Computed values

[G0W0@r2SCAN (with r2SCAN's spin-orbit coupling added)] Cd6Cs4S9 (P-1): theoretical G0W0+SOC direct band gap = 3.51 eV, theoretical offset of the smallest direct gap above the band gap in G0W0 with SOC = 0.13 eV